DFT results

HSE06 ΔSCF on r²SCAN+rVV10 geometries predicts that a surface Zn atom (bonded to 4 O; 2.5 Å below the adsorbate-free surface's top heavy atom) beside the adsorbed product of the step O-AlMe2* + H2O → O-AlMe(OH)* + CH4 (earlier: AlMe3 monomer binds at O-H and loses Me as CH4) on amorphous InGaZnO4 surface with OH at an areal density of 6.9 nm⁻² (0.86 nm⁻² coverage) (remark: its lab check passed, but had no case like this; one small patch, and a learned potential made the glass; the surface is metastable, as it has a lower form; its calibration, in a metal, may not carry over; the product may have lower forms) has a core-level Zn 2p3/2 binding energy (from the vacuum level of the adsorbate-free surface, calibrated to one measured line) of 1026.11 eV.

PBEsol ΔSCF on r²SCAN+rVV10 geometries gives a surface Zn atom (bonded to 4 O; 1.2 Å below the adsorbate-free surface's top heavy atom; one of 3 alike) beside the adsorbed product of the step O-H* + WF6 → O-WF5* + HF on (0001)-oriented wurtzite-phase ZnO, surface-hydroxylated to 5.6 bridging OH groups/nm² (0.92 nm⁻² coverage) (remark: its lab check passed, but had no case like this; the slab has an unscreened polarization field; the slab's own field lowers the top's lines by roughly 0.2 eV against the substrate's; its calibration, in a metal, may not carry over; the product may have lower forms) a core-level Zn 2p3/2 binding energy (from the vacuum level of the adsorbate-free surface, calibrated to one measured line) of 1024.56 eV.